Relaxed structures from a DFT study of Si on Pt's site at the 1/2⟨110⟩ 60° dislocation in Pt (Fm-3m)

They can include metastable forms and reference structures, such as a clean host or a free molecule. Learned potentials proposed many of the starting structures, and made any amorphous part.

The defect in the dipole's cell (Pt629Si), relaxed in PBEsol with the first 423 atoms held:
630
Lattice="42.2779 0 -0.6929 1.1936 27.1104 0.6847 0 0 8.3149" pbc="T T T"
Pt 40.86 10.074 -0.264
Pt 42.398 12.442 -0.335
Pt 39.259 14.587 -0.259
Pt 14.929 1.365 -0.198
Pt 39.349 7.726 -0.17
Pt 36.134 9.88 -0.16
Pt 37.696 12.225 -0.211
Pt 41.211 3.319 -0.053
Pt 37.839 5.403 -0.083
Pt 34.557 14.402 -0.139
Pt 34.724 0.798 -0.013
Pt 39.685 1.034 0.012
Pt 36.293 3.096 -0.031
Pt 32.961 19.008 -0.016
Pt 28.44 18.987 0.079
Pt 30.981 21.285 0.077
Pt 6.497 8.136 0.16
Pt 23.827 19.183 0.162
Pt 19.104 19.406 0.208
Pt 25.807 21.382 0.175
Pt 20.867 21.591 0.25
Pt 27.601 23.53 0.167
Pt 3.283 10.302 0.276
Pt 32.673 23.462 0.268
Pt 22.611 23.738 0.27
Pt 1.832 7.935 0.397
Pt 3.902 3.552 0.641
Pt 0.425 5.613 0.55
Pt 34.325 25.638 0.584
Pt 2.385 1.282 0.67
Pt 5.384 5.79 0.67
Pt 7.409 1.505 0.841
Pt 36.349 21.351 0.757
Pt 37.831 23.591 0.782
Pt 42.799 23.824 0.782
Pt 39.347 25.862 0.753
Pt 41.306 21.53 0.872
Pt 39.896 19.208 1.022
Pt 40.049 12.33 1.115
Pt 41.607 14.702 1.062
Pt 38.444 16.842 1.143
Pt 12.444 1.446 1.191
Pt 9.064 3.68 1.159
Pt 41.734 7.829 1.162
Pt 38.498 9.97 1.181
Pt 35.341 12.139 1.224
Pt 36.91 14.479 1.191
Pt 14.135 3.605 1.255
Pt 40.266 5.507 1.277
Pt 10.762 5.854 1.346
Pt 36.963 7.631 1.253
Pt 13.284 8.148 1.343
Pt 33.757 16.672 1.294
Pt 35.228 19.006 1.259
Pt 37.2 0.908 1.405
Pt 42.171 1.156 1.377
Pt 38.747 3.204 1.353
Pt 8.763 8.133 1.436
Pt 30.706 18.963 1.42
Pt 2.049 26.11 1.411
Pt 7.009 26.345 1.436
Pt 10.299 10.499 1.458
Pt 11.866 12.784 1.473
Pt 13.451 15.044 1.499
Pt 8.742 15.061 1.545
Pt 15.062 17.283 1.539
Pt 10.327 17.362 1.539
Pt 26.149 19.072 1.509
Pt 7.154 19.589 1.536
Pt 28.346 21.308 1.51
Pt 3.893 21.74 1.505
Pt 8.726 21.892 1.52
Pt 30.121 23.47 1.534
Pt 5.439 24.047 1.453
Pt 5.625 10.413 1.583
Pt 7.17 12.741 1.56
Pt 4.032 14.919 1.631
Pt 5.595 17.263 1.58
Pt 21.477 19.298 1.577
Pt 2.381 19.417 1.591
Pt 16.719 19.502 1.596
Pt 11.931 19.631 1.558
Pt 33.658 21.317 1.557
Pt 23.322 21.483 1.603
Pt 13.566 21.857 1.617
Pt 25.098 23.625 1.606
Pt 10.327 24.161 1.561
Pt 4.186 8.041 1.68
Pt 0.937 10.184 1.742
Pt 2.468 12.557 1.679
Pt 0.869 17.07 1.684
Pt 18.426 21.693 1.653
Pt 20.14 23.853 1.695
Pt 15.229 24.049 1.711
Pt 11.971 26.372 1.709
Pt 16.908 26.219 1.792
Pt 2.878 5.714 1.933
Pt 1.406 3.435 2.005
Pt 35.275 23.471 2.022
Pt 4.893 1.414 2.082
Pt 36.84 25.73 2.113
Pt 41.839 25.987 2.124
Pt 6.46 3.672 2.175
Pt 40.326 23.708 2.189
Pt 42.273 19.314 2.337
Pt 38.853 21.428 2.261
Pt 42.398 12.442 2.437
Pt 40.791 16.959 2.449
Pt 9.943 1.492 2.474
Pt 40.859 10.074 2.507
Pt 39.259 14.587 2.513
Pt 37.541 19.102 2.509
Pt 14.929 1.365 2.573
Pt 8.079 5.824 2.644
Pt 39.349 7.726 2.602
Pt 36.134 9.88 2.612
Pt 37.696 12.225 2.561
Pt 34.557 14.402 2.632
Pt 36.102 16.73 2.608
Pt 36.293 3.096 2.741
Pt 41.211 3.319 2.719
Pt 11.615 3.668 2.662
Pt 37.839 5.403 2.688
Pt 13.394 5.828 2.683
Pt 34.724 0.798 2.759
Pt 39.685 1.034 2.783
Pt 11.017 8.177 2.773
Pt 12.629 10.482 2.798
Pt 14.214 12.732 2.826
Pt 32.961 19.008 2.756
Pt 30.98 21.285 2.848
Pt 2.986 23.939 2.84
Pt 4.534 26.236 2.789
Pt 6.497 8.136 2.932
Pt 7.97 10.47 2.898
Pt 9.519 12.784 2.899
Pt 15.803 14.967 2.87
Pt 11.096 15.078 2.904
Pt 17.423 17.193 2.923
Pt 7.96 17.331 2.938
Pt 12.695 17.344 2.923
Pt 28.44 18.987 2.851
Pt 23.827 19.183 2.934
Pt 4.767 19.512 2.939
Pt 9.541 19.634 2.925
Pt 25.807 21.382 2.947
Pt 1.466 21.637 2.916
Pt 6.312 21.83 2.886
Pt 11.142 21.902 2.95
Pt 27.601 23.53 2.939
Pt 7.883 24.131 2.87
Pt 9.486 26.403 2.935
Pt 3.283 10.302 3.048
Pt 4.817 12.664 3.001
Pt 6.387 15.004 2.968
Pt 3.231 17.173 3.01
Pt 19.104 19.406 2.98
Pt 14.325 19.58 2.967
Pt 20.867 21.591 3.021
Pt 15.994 21.783 3.035
Pt 32.672 23.462 3.04
Pt 22.611 23.738 3.042
Pt 12.779 24.121 3.044
Pt 1.679 14.814 3.077
Pt 17.681 23.958 3.103
Pt 1.832 7.935 3.169
Pt 14.443 26.308 3.173
Pt 0.425 5.613 3.322
Pt 2.385 1.282 3.441
Pt 3.902 3.552 3.412
Pt 5.385 5.79 3.442
Pt 34.325 25.638 3.356
Pt 36.348 21.351 3.529
Pt 39.347 25.862 3.524
Pt 7.409 1.505 3.613
Pt 41.306 21.53 3.643
Pt 37.831 23.591 3.554
Pt 42.799 23.824 3.553
Pt 41.607 14.702 3.833
Pt 39.896 19.208 3.794
Pt 9.064 3.68 3.931
Pt 41.734 7.829 3.933
Pt 40.049 12.33 3.886
Pt 38.444 16.842 3.915
Pt 12.444 1.446 3.963
Pt 14.135 3.605 4.027
Pt 40.266 5.507 4.048
Pt 36.963 7.631 4.025
Pt 38.498 9.97 3.953
Pt 35.341 12.139 3.996
Pt 36.91 14.479 3.962
Pt 35.228 19.006 4.031
Pt 42.171 1.156 4.149
Pt 38.747 3.204 4.125
Pt 10.763 5.854 4.118
Pt 13.284 8.148 4.114
Pt 33.757 16.672 4.065
Pt 37.2 0.908 4.177
Pt 8.763 8.133 4.208
Pt 10.299 10.499 4.23
Pt 11.866 12.784 4.245
Pt 30.706 18.963 4.192
Pt 5.439 24.047 4.225
Pt 2.049 26.11 4.182
Pt 7.009 26.345 4.208
Pt 7.17 12.741 4.331
Pt 13.451 15.044 4.271
Pt 8.742 15.061 4.316
Pt 15.062 17.283 4.311
Pt 10.327 17.362 4.311
Pt 26.149 19.072 4.281
Pt 21.477 19.298 4.349
Pt 7.153 19.589 4.308
Pt 11.931 19.631 4.33
Pt 28.345 21.308 4.282
Pt 33.657 21.317 4.329
Pt 3.893 21.74 4.277
Pt 8.726 21.892 4.292
Pt 30.12 23.47 4.306
Pt 10.327 24.161 4.332
Pt 5.625 10.413 4.355
Pt 2.468 12.557 4.45
Pt 4.032 14.919 4.403
Pt 5.595 17.263 4.352
Pt 2.381 19.417 4.362
Pt 16.719 19.502 4.367
Pt 23.322 21.483 4.375
Pt 18.426 21.693 4.425
Pt 13.566 21.857 4.389
Pt 25.097 23.625 4.377
Pt 4.186 8.041 4.452
Pt 0.937 10.184 4.514
Pt 0.869 17.07 4.456
Pt 20.14 23.853 4.467
Pt 15.229 24.049 4.482
Pt 11.971 26.372 4.48
Pt 16.908 26.219 4.564
Pt 2.878 5.714 4.705
Pt 1.406 3.435 4.777
Pt 35.275 23.471 4.794
Pt 4.894 1.414 4.854
Pt 6.46 3.672 4.947
Pt 36.84 25.729 4.884
Pt 41.839 25.987 4.895
Pt 38.853 21.428 5.033
Pt 40.325 23.708 4.96
Pt 42.273 19.314 5.109
Pt 9.943 1.492 5.246
Pt 42.398 12.442 5.208
Pt 40.791 16.959 5.22
Pt 14.929 1.365 5.345
Pt 40.859 10.074 5.279
Pt 37.696 12.225 5.332
Pt 39.259 14.587 5.284
Pt 37.541 19.102 5.281
Pt 11.615 3.668 5.433
Pt 8.079 5.824 5.416
Pt 39.349 7.726 5.373
Pt 36.134 9.88 5.384
Pt 34.557 14.402 5.404
Pt 36.102 16.73 5.38
Pt 34.724 0.798 5.53
Pt 36.293 3.096 5.513
Pt 41.211 3.319 5.491
Pt 37.839 5.403 5.46
Pt 13.394 5.828 5.455
Pt 11.017 8.177 5.545
Pt 32.961 19.008 5.528
Pt 39.685 1.034 5.555
Pt 12.629 10.482 5.569
Pt 14.214 12.732 5.597
Pt 15.803 14.967 5.641
Pt 28.44 18.987 5.622
Pt 30.98 21.285 5.62
Pt 2.986 23.939 5.612
Pt 7.883 24.131 5.642
Pt 4.534 26.236 5.56
Pt 6.497 8.136 5.703
Pt 7.97 10.47 5.67
Pt 9.519 12.784 5.67
Pt 6.387 15.004 5.739
Pt 11.096 15.078 5.675
Pt 17.423 17.193 5.695
Pt 7.96 17.331 5.71
Pt 12.695 17.344 5.695
Pt 23.827 19.183 5.705
Pt 4.767 19.512 5.711
Pt 9.541 19.634 5.697
Pt 14.325 19.58 5.739
Pt 25.806 21.382 5.718
Pt 1.465 21.637 5.688
Pt 6.312 21.83 5.658
Pt 11.142 21.902 5.722
Pt 27.6 23.529 5.711
Pt 9.486 26.403 5.706
Pt 3.283 10.302 5.819
Pt 4.817 12.664 5.772
Pt 1.679 14.814 5.848
Pt 3.231 17.173 5.782
Pt 19.104 19.406 5.751
Pt 20.867 21.591 5.793
Pt 15.994 21.783 5.807
Pt 32.672 23.462 5.812
Pt 22.61 23.738 5.813
Pt 12.779 24.121 5.815
Pt 1.832 7.935 5.94
Pt 17.68 23.958 5.875
Pt 14.443 26.308 5.944
Pt 0.425 5.613 6.093
Pt 34.325 25.638 6.127
Pt 2.385 1.282 6.213
Pt 3.902 3.552 6.184
Pt 5.385 5.79 6.213
Pt 36.348 21.351 6.3
Pt 37.831 23.591 6.326
Pt 42.799 23.824 6.325
Pt 39.347 25.862 6.296
Pt 7.409 1.505 6.384
Pt 41.306 21.53 6.415
Pt 41.607 14.702 6.605
Pt 39.896 19.208 6.565
Pt 12.444 1.446 6.735
Pt 9.064 3.68 6.702
Pt 41.734 7.829 6.705
Pt 38.498 9.97 6.725
Pt 40.049 12.33 6.658
Pt 36.91 14.479 6.734
Pt 38.444 16.842 6.686
Pt 14.135 3.605 6.798
Pt 40.266 5.507 6.82
Pt 36.963 7.631 6.797
Pt 35.341 12.139 6.768
Pt 33.757 16.672 6.837
Pt 35.228 19.006 6.802
Pt 37.2 0.908 6.948
Pt 42.171 1.156 6.921
Pt 38.747 3.204 6.897
Pt 10.762 5.854 6.889
Pt 13.284 8.148 6.886
Pt 8.763 8.133 6.98
Pt 10.299 10.499 7.002
Pt 11.866 12.784 7.017
Pt 13.451 15.044 7.042
Pt 30.706 18.962 6.963
Pt 3.893 21.74 7.048
Pt 5.439 24.047 6.996
Pt 2.049 26.11 6.954
Pt 7.009 26.345 6.979
Pt 5.625 10.413 7.126
Pt 7.17 12.741 7.103
Pt 8.742 15.061 7.088
Pt 5.595 17.263 7.123
Pt 15.062 17.283 7.083
Pt 10.327 17.362 7.083
Pt 26.149 19.072 7.053
Pt 21.477 19.298 7.12
Pt 2.381 19.417 7.134
Pt 16.719 19.502 7.139
Pt 7.153 19.589 7.08
Pt 11.931 19.631 7.101
Pt 28.345 21.308 7.054
Pt 33.657 21.317 7.101
Pt 23.322 21.483 7.147
Pt 8.726 21.892 7.063
Pt 30.12 23.47 7.078
Pt 25.097 23.625 7.149
Pt 10.327 24.161 7.104
Pt 4.186 8.041 7.224
Pt 2.468 12.557 7.222
Pt 4.032 14.919 7.174
Pt 0.869 17.07 7.227
Pt 18.426 21.693 7.196
Pt 13.566 21.857 7.16
Pt 20.14 23.853 7.239
Pt 0.937 10.184 7.286
Pt 15.229 24.049 7.254
Pt 16.908 26.219 7.336
Pt 11.971 26.372 7.252
Pt 1.406 3.435 7.549
Pt 2.878 5.714 7.477
Pt 4.893 1.414 7.625
Pt 35.275 23.471 7.566
Pt 6.46 3.672 7.718
Pt 40.325 23.708 7.732
Pt 36.84 25.729 7.656
Pt 41.839 25.987 7.667
Pt 38.853 21.428 7.804
Pt 42.273 19.314 7.88
Pt 9.943 1.492 8.018
Pt 40.791 16.959 7.992
Pt 37.541 19.102 8.053
Pt 11.615 3.668 8.205
Pt 8.079 5.824 8.187
Pt 13.393 5.828 8.227
Pt 36.102 16.73 8.152
Pt 11.017 8.177 8.317
Pt 12.629 10.482 8.341
Pt 4.533 26.236 8.332
Pt 7.97 10.47 8.442
Pt 14.214 12.732 8.369
Pt 9.519 12.784 8.442
Pt 15.803 14.967 8.413
Pt 11.096 15.078 8.447
Pt 6.312 21.83 8.429
Pt 2.986 23.939 8.384
Pt 7.883 24.131 8.414
Pt 4.817 12.664 8.544
Pt 6.387 15.004 8.511
Pt 17.423 17.193 8.467
Pt 7.96 17.331 8.482
Pt 12.695 17.344 8.467
Pt 4.767 19.512 8.483
Pt 9.541 19.634 8.468
Pt 14.325 19.58 8.511
Pt 1.465 21.637 8.46
Pt 11.142 21.902 8.493
Pt 9.485 26.403 8.478
Pt 1.679 14.814 8.62
Pt 3.231 17.173 8.554
Pt 15.994 21.783 8.578
Pt 17.68 23.958 8.647
Pt 12.779 24.121 8.587
Pt 14.443 26.308 8.716
Pt 24.828 0.916 -0.368
Pt 29.759 0.769 -0.285
Pt 19.886 1.142 -0.29
Pt 26.503 3.087 -0.295
Pt 16.639 3.51 -0.181
Pt 28.148 5.293 -0.188
Pt 23.301 5.437 -0.238
Pt 31.4 2.983 -0.138
Pt 33.003 5.251 -0.094
Pt 29.788 7.51 -0.125
Pt 25.004 7.629 -0.13
Pt 34.576 7.553 -0.112
Pt 31.398 9.776 -0.112
Pt 26.666 9.856 -0.11
Pt 21.966 10.04 -0.093
Pt 28.276 12.092 -0.07
Pt 32.984 12.08 -0.121
Pt 23.578 12.26 -0.033
Pt 29.861 14.353 -0.049
Pt 25.167 14.487 0.017
Pt 31.428 16.641 -0.037
Pt 20.49 14.741 0.065
Pt 26.767 16.722 0.055
Pt 22.112 16.963 0.122
Pt 29.291 25.691 0.233
Pt 24.326 25.876 0.28
Pt 19.376 26.112 0.376
Pt 27.288 0.831 1.024
Pt 22.361 1.024 1.05
Pt 17.408 1.26 1.145
Pt 28.946 3.02 1.149
Pt 24.054 3.183 1.093
Pt 19.128 3.399 1.157
Pt 30.586 5.24 1.246
Pt 25.722 5.372 1.168
Pt 20.883 5.551 1.177
Pt 22.655 7.722 1.227
Pt 32.245 0.741 1.261
Pt 33.846 3.012 1.326
Pt 35.418 5.312 1.309
Pt 15.933 5.753 1.25
Pt 32.184 7.507 1.274
Pt 27.34 7.555 1.268
Pt 17.903 7.95 1.265
Pt 29.017 9.784 1.282
Pt 33.766 9.81 1.257
Pt 24.316 9.868 1.315
Pt 19.616 10.168 1.303
Pt 25.92 12.136 1.335
Pt 30.628 12.058 1.294
Pt 32.209 14.356 1.294
Pt 14.958 10.407 1.37
Pt 21.237 12.392 1.366
Pt 16.559 12.637 1.413
Pt 27.511 14.394 1.371
Pt 22.83 14.609 1.428
Pt 29.096 16.654 1.396
Pt 18.15 14.861 1.469
Pt 24.442 16.833 1.477
Pt 19.772 17.084 1.527
Pt 26.805 25.771 1.622
Pt 31.791 25.649 1.723
Pt 21.85 25.993 1.716
Pt 24.827 0.925 2.405
Pt 29.759 0.768 2.487
Pt 19.883 1.138 2.482
Pt 26.498 3.105 2.486
Pt 21.594 3.28 2.503
Pt 23.334 5.472 2.536
Pt 31.399 2.983 2.635
Pt 16.642 3.511 2.59
Pt 28.167 5.277 2.58
Pt 18.426 5.655 2.595
Pt 29.782 7.506 2.642
Si 25.018 7.62 2.592
Pt 20.271 7.841 2.62
Pt 32.984 12.079 2.65
Pt 33.003 5.251 2.677
Pt 34.575 7.553 2.658
Pt 15.577 8.061 2.687
Pt 26.634 9.799 2.673
Pt 31.393 9.775 2.658
Pt 21.948 10.056 2.675
Pt 17.286 10.294 2.72
Pt 28.274 12.086 2.7
Pt 23.578 12.258 2.732
Pt 29.862 14.357 2.721
Pt 31.428 16.642 2.735
Pt 18.9 12.517 2.774
Pt 25.169 14.483 2.784
Pt 20.491 14.741 2.836
Pt 26.767 16.722 2.825
Pt 22.112 16.962 2.892
Pt 29.29 25.692 3.004
Pt 24.327 25.877 3.051
Pt 19.376 26.113 3.148
Pt 27.288 0.835 3.793
Pt 22.362 1.026 3.822
Pt 17.409 1.261 3.918
Pt 28.949 3.02 3.926
Pt 24.057 3.195 3.863
Pt 19.129 3.399 3.928
Pt 25.714 5.426 3.892
Pt 20.887 5.554 3.946
Pt 32.245 0.741 4.032
Pt 30.584 5.242 4.023
Pt 15.934 5.753 4.02
Pt 32.187 7.508 4.043
Pt 27.385 7.56 3.999
Pt 22.69 7.733 3.95
Pt 17.905 7.951 4.034
Pt 29.022 9.789 4.048
Pt 33.766 9.811 4.027
Pt 24.307 9.935 4.048
Pt 33.846 3.012 4.097
Pt 35.418 5.312 4.08
Pt 19.616 10.171 4.081
Pt 14.959 10.408 4.142
Pt 30.629 12.059 4.064
Pt 25.923 12.156 4.101
Pt 21.238 12.395 4.142
Pt 27.512 14.398 4.141
Pt 32.209 14.356 4.066
Pt 16.56 12.637 4.184
Pt 22.83 14.616 4.198
Pt 18.15 14.862 4.24
Pt 29.096 16.655 4.167
Pt 24.442 16.837 4.248
Pt 19.773 17.084 4.298
Pt 26.805 25.773 4.393
Pt 31.791 25.649 4.495
Pt 21.85 25.994 4.488
Pt 24.829 0.921 5.175
Pt 29.761 0.769 5.258
Pt 19.887 1.142 5.253
Pt 26.5 3.102 5.252
Pt 21.595 3.283 5.274
Pt 28.15 5.295 5.349
Pt 23.304 5.444 5.316
Pt 25.017 7.648 5.325
Pt 31.4 2.983 5.408
Pt 16.64 3.51 5.362
Pt 33.003 5.251 5.449
Pt 18.416 5.655 5.365
Pt 29.801 7.511 5.422
Pt 34.577 7.554 5.429
Pt 20.262 7.839 5.388
Pt 31.401 9.778 5.429
Pt 26.667 9.863 5.442
Pt 21.963 10.047 5.444
Pt 32.985 12.081 5.421
Pt 15.576 8.061 5.457
Pt 17.286 10.295 5.492
Pt 28.277 12.095 5.472
Pt 23.575 12.281 5.512
Pt 18.9 12.519 5.547
Pt 29.861 14.354 5.492
Pt 31.428 16.641 5.506
Pt 25.168 14.499 5.557
Pt 20.491 14.742 5.608
Pt 26.768 16.726 5.597
Pt 22.112 16.965 5.664
Pt 29.29 25.691 5.775
Pt 24.327 25.877 5.823
Pt 19.376 26.113 5.919
Pt 27.294 0.823 6.563
Pt 22.36 1.023 6.593
Pt 24.056 3.176 6.635
Pt 17.409 1.26 6.689
Pt 28.946 3.025 6.693
Pt 19.122 3.398 6.699
Pt 25.726 5.369 6.696
Pt 20.863 5.548 6.719
Pt 32.246 0.741 6.804
Pt 30.582 5.242 6.794
Pt 15.927 5.751 6.792
Pt 32.196 7.508 6.817
Pt 27.388 7.568 6.783
Pt 22.64 7.726 6.751
Pt 17.894 7.95 6.805
Pt 29.035 9.794 6.822
Pt 33.769 9.813 6.8
Pt 24.31 9.934 6.828
Pt 19.62 10.17 6.849
Pt 30.632 12.061 6.836
Pt 32.208 14.356 6.838
Pt 33.846 3.012 6.868
Pt 35.418 5.313 6.852
Pt 14.958 10.407 6.913
Pt 25.921 12.172 6.876
Pt 21.238 12.392 6.914
Pt 27.513 14.404 6.914
Pt 29.097 16.655 6.94
Pt 16.559 12.637 6.956
Pt 22.828 14.622 6.972
Pt 18.15 14.862 7.012
Pt 24.442 16.84 7.021
Pt 19.773 17.084 7.071
Pt 26.805 25.769 7.164
Pt 31.791 25.65 7.266
Pt 21.849 25.994 7.259
Pt 21.593 3.281 8.045
Pt 18.415 5.654 8.139
Pt 20.252 7.837 8.157
Pt 15.575 8.061 8.23
Pt 17.286 10.294 8.263
Pt 18.899 12.518 8.317
